First-principles data

r2SCAN + T-matrix and Boltzmann transport gives interstitial B in C in Fd-3m (charge -1, no free-carrier scattering, 1e20 defects/cm³) (remark: this method missed its lab check on dopants that give free carriers) a reduction of the lattice thermal conductivity at 300 K of 66 % and an added thermal resistivity at 300 K of 0.81 m K/kW.
r2SCAN on HSE06 geometries predicts that a pair made of N substituting for O and Si substituting for In in bixbyite In2O3 (charge +3, spin 1/2, on the In site with 6 O at a mean 2.19 Å, about C1 symmetry, nucleus: In with 6 O at 2.11 to 2.35 Å, 3.22 Å from the atom with the most spin) (remark: the isotropic part lacks core polarization) has an isotropic ¹¹⁵In hyperfine coupling a of 50.4 MHz and an axial ¹¹⁵In hyperfine coupling b (A∥ = a + 2b) of 5.34 MHz.
optB88-vdW//r2SCAN+rVV10 gives the reaction O-H* + SiPh(OMe)3 → O-SiPh(OMe)2* + MeOH (SiPh(OMe)3 = trimethoxy(phenyl)silane) on a-HfO2 with a surface OH coverage of 6.7 per nm² (1.19 nm² supercell) (remark: not checked against measurements; one patch of a glass that a learned potential made) a reaction energy (from the separated reactants to the adsorbed products) of -1.40 eV, a reaction energy (from the separated reactants to the separated products) of -0.74 eV and a desorption energy of the gaseous product of 0.67 eV.
r2SCAN+rVV10 predicts that a shorted capacitor of wurtzite AlN (0001) between Al(001) electrodes (8 cation planes thick, fcc Al strained to fit the film, abrupt single-domain model, planes counted from the interface that the polarization points away from) (remark: not checked against measurements; an electrode reconstructed) has a density of states at the Fermi level in cation plane 1 of 0.0024 per eV per cation, a density of states at the Fermi level in cation plane 2 of 0.00025 per eV per cation, a density of states at the Fermi level in cation plane 3 of 2.9e-05 per eV per cation, a density of states at the Fermi level in cation plane 4 of 7.5e-06 per eV per cation, a density of states at the Fermi level in cation plane 5 of 1.8e-05 per eV per cation and a density of states at the Fermi level in cation plane 6 of 0.00033 per eV per cation.
transition-state theory on r2SCAN+rVV10 gives the reaction O-H* + ZnEt2 → O-ZnEt* + C2H6 (ZnEt2 = diethylzinc) at a full inhibitor layer of (dimethylamino)trimethylsilane (bound by SiMe3(NMe2) + H* → SiC3H9* + C2H7N; 2.8 per nm²) on a-SiO2 with a surface OH coverage of 4.1 per nm² (A = 1.45 nm², P = 10 Pa) (remark: not checked against measurements; one patch of a glass that a learned potential made; the slab has a lower form; with estimated vibrations) a log10 of the net rate per site in s⁻¹, ignoring competing reactions (150 °C) of -6.3, a log10 of the net rate per site in s⁻¹, ignoring competing reactions (250 °C) of -5.4 and a log10 of the net rate per site in s⁻¹, ignoring competing reactions (350 °C) of -4.8.
HSE06 on r2SCAN geometries predicts that an In atom (bonded to 5 O; 3.75 Å from the defect) at an O vacancy holding one H (charge +1; as H on metal; the missing O was bonded to 4 Zn; nearest metals Zn at 2.1 Å, Zn at 2.3 Å, Zn at 2.4 Å, Zn at 2.6 Å and Zn at 3.3 Å) in amorphous 1:1:4 indium-gallium-zinc oxide (remark: such values missed their lab check, which had only other elements; a learned potential made the glass; includes a lasting rearrangement of the glass) has a quadrupole coupling C_Q of ¹¹⁵In of -225 MHz.
r2SCAN-D4//ωB97X-D3(BJ) gives the gas-phase dissociative electron attachment e⁻ + Zr(NHMe)4 → Zr(NHMe)3⁻ + NHMe (remark: not checked against measurements) a thermochemical threshold energy at 0 K of 3.63 eV.
r2SCAN molecular dynamics predicts that one impact of a neutral 15 eV Ar atom on Mo(110) without adsorbates (incident along the normal, aimed at a point 0.1 Å from the middle of the widest gap between the top atoms, on a line that passes 1.56 Å from Mo at the top and 1.72 Å from Mo at the top, slab at 0 K) (remark: not checked against measurements; one trajectory, not a mean) has a kinetic energy of the reflected Ar of 3.12 eV, a share of its energy that the reflected Ar keeps of 20.8 %, an exit angle of the reflected Ar (from the normal) of 8 degrees and a scattering angle of the reflected Ar (from its incident direction) of 172 degrees.
LAK on r2SCAN geometries predicts that an O atom (bonded to 1 In and 2 Ga at 1.79 to 2.14 Å) in amorphous 2:3:1 indium-gallium-zinc oxide (non-defective cell, melt-quench realization 2) (remark: such values missed their lab check; a learned potential made the glass) has a quadrupole coupling C_Q of ¹⁷O of 5.17 MHz.
PBEsol gives randomly placed O atoms on N sites in TaN in Fm-3m (5.8 per 100 lattice sites, or 12% of the N sites) (remark: the perfect host distorts too; many defects may have changed form on relaxing; a cell changed shape, which a film might not allow; not fully relaxed) a density of 15.0 g/cm³ and a volume change from the perfect crystal with as many sites (uncertain by 0.5 points or more) of 3.3 %.
transition-state theory on optB88-vdW//r2SCAN+rVV10 predicts that bis(ethylcyclopentadienyl)ruthenium adsorbed on a full inhibitor layer of butanethiol (bound by BuSH + OH* → C4H9S* + H2O; 5.7 per nm²), less one molecule per cell, on (0001) surface of wurtzite CoO bearing 5.7 bridging OH groups per square nanometre, representing cobalt native oxide (A = 1.40 nm², P = 10 Pa) (remark: not checked against measurements; this method nearly closes the oxide's gap; with estimated vibrations) has a log10 of the equilibrium fractional coverage by the intact molecule, ignoring reactions (250 °C) of -7.4.
ωB97X-D3(BJ) predicts that gaseous Mo(O2CH)⁺ (quintet, cation of: (formato)molybdenum) has a Hirshfeld charge on the Mo atom of 1.02 e, a Hirshfeld charge on the formato ligand of -0.02 e, a Hirshfeld spin population on the Mo atom of 3.84 and a Hirshfeld spin population on the formato ligand of 0.17.
transition-state theory on CCSD(T)//PBE0-D3(BJ) predicts that the gas-phase reaction SiI4 + HF → SiFI3 + HI (remark: not checked against measurements; the barrier from the reactants' complex may be much higher) has a log10 of the rate per molecule in s⁻¹ under 100 Pa of the co-reactant (200 °C) of -10.9, a log10 of the rate per molecule in s⁻¹ under 100 Pa of the co-reactant (300 °C) of -8.3 and a log10 of the rate per molecule in s⁻¹ under 100 Pa of the co-reactant (400 °C) of -6.5.
HSE06-D3//r2SCAN+rVV10 gives AlMe3 adsorbed on β-Si3N4(0001) with 6.0 F and 6.0 NH per nm² (molecularly adsorbed at 0.67 per nm²) (remark: not checked against measurements; at best metastable, as a reacted form is lower in r2SCAN+rVV10) an adsorption energy (against half a free Al2Me6 molecule) of -0.24 eV.
r2SCAN+rVV10//rev-vdW-DF2 predicts that the reaction Mo(NH2)Br3* → Mo(NH)Br3* + H* on Mo/N-terminated β-Mo2N(001) (remark: the same calculation in rev-vdW-DF2 missed its lab check; may include the slab's own magnetism) has an activation barrier from the adsorbed reactant of 1.64 eV.
ωB97M-V//ωB97X-D3(BJ) predicts that gaseous Rh(EtCp)(cod) (name: (1,5-cyclooctadiene)(ethylcyclopentadienyl)rhodium) (remark: the ion is at best metastable) has a Rh 4d share of the extra electron's orbital in the relaxed anion of 51 %, a C 2p share of the extra electron's orbital in the relaxed anion of 41 % and a root-mean-square radius of the extra electron's orbital in the relaxed anion of 2.1 Å.